Calculated properties

Ba₂NiTe₄O₁₀Cl₂ (P1̄, #2), neutral V_Cl, supercell of 38 atoms
functional: N12
net spin moment of the cell: 3 μB
largest spin moment on one atom: 1.423 μB

indium gallium aluminum nitride InGa₃Al₂N₆ (P2, #3), neutral V_Ga (site 2 of 2), supercell of 24 atoms
functional: DFT-r2SCAN
remark: doubtful: two programs disagree under PBEsol
net spin moment of the cell: 3.001 μB